Computed values

| formula | symmetry | system | method | calculated smallest direct gap [eV] |
|---|---|---|---|---|
| CaAg2GeS3Se | P21 | on the lattice of SrAg2GeS3Se | PBEsol | 0.233 |
| C8H10N2O6 | P1 | pressure: 4.5 GPa | GW (G₀W₀@HSE06) | 5.479 |
| Rb3NaAu2P2 | Pm | - | HSE06 | 1.426 |
| Pb5ZnSe3Te3 | P3m1 | - | PBEsol | 0.448 |
| SrPtCl6 | R-3m | at the lattice parameters of SrPtBr6 | DD-RSH-CAM | 5.085 |
| CaPb2Te3 | P-3m1 | at the lattice parameters of SrPb2Te3 | N12-SX | 1.722 |
| Bi2Ge2O7 | Fd-3m | on the lattice of Bi2Sn2O7 | HSE06 | 3.441 |
| C10H12N2 | Cc | - | evGW@r2SCAN | 5.790 |